Computed values

compound; symmetry; theory; minimum vertical separation between the two lowest conduction bands near the CBM (HSE06, up to 5 eV) [eV]
Cd₂SiO₄; Pnma; HSE06; 1.50